Simulation summary

WMoTa2S8 [Pmm2] was studied in HSEsol (remark: doubtful: it includes the strain energy of another functional's geometry), where its ΔE_mix vs. Pmma TaMoS4 and Pmma TaWS4 equals -0.118 meV per atom.

Within DFT-r2SCAN, the Ga_Pb defect (4-fold site) in Cd2Pb2S3Te [Pm] (1 in 8) is found to have a calculated largest energy gap near the Fermi level of 0.962 eV and a calculated electronic gap between occupied and empty levels of 0.000 eV.

the (110) CrTa5 surface [C2/m] (9.1 Å film) was studied in DFT (LDA) (remark: doubtful), where its DOS within ~0.2 eV of EF equals 1.125 states/eV per atom.

the (010) Mo2WGe6 surface [Fmmm] (8.2 Å film) was studied in DFT-PBEsol, where its workfunction equals 4.4 eV.

A neutral Ca-on-Pd antisite (site 2 of 2) in Ca5Pd2Ge [Fmmm] (32-atom cell) was studied in r2SCAN+SOC, where its DOS within ~0.4 eV of EF equals 0.555 states/eV per atom.

The (100) surface of TiAgIn [C2/m] (14.3 Å film) was studied in WC, where its calculated E_gap equals 0.0 eV.

Within SevenNet-0 (machine-learned potential), N substituting for C in Ta3ZnC2 [P63/mmc] (1 in 16) is found to have a ΔE_sub of -0.7 eV.

the (100) CuNiSc surface [Cmcm] (5.9 Å film) was studied in DFT (LDA) (remark: doubtful: it includes the strain energy of another functional's geometry), where its surface formation energy equals 2.1 J/m².